DFT results

PET-MAD-S 1.6 (machine-learned potential) run on PdSeS (P2_1/c) (remark: doubtful: it relaxed to a cell whose proportions differ from the given one's by over 8%; without LO-TO splitting) finished: highest optical phonon frequency at Γ = 450 cm⁻¹